DFT results

La2RhSi3 [P6/mmm], neutral Si-on-Rh antisite, 24-atom cell, from the pure elements by HSE06 (remark: doubtful: it includes the strain energy of another functional's geometry) → energy of formation 1.82 eV
CuAg3, thin film exposing the (110) face, around 8 Å thick, {100} surface in the parent cubic setting, substitutional Cd on the outermost Ag sites by HSE06 (remark: doubtful: the k-mesh, or the interpolation on it, may be too coarse) → vacuum work function 4.05 eV